Calculated properties

HSE06 gives O vacancy with added S near the amorphous HfO<sub>2</sub>/amorphous In<sub>2</sub>O<sub>3</sub> interface (distance from interface 1 into the amorphous HfO<sub>2</sub>: 2.0 Å) (remark: one site in one model; one charge is only metastable; this method missed its lab check) a transition level above valence band of amorphous In2O3 (+4/+3) of 2.84 eV.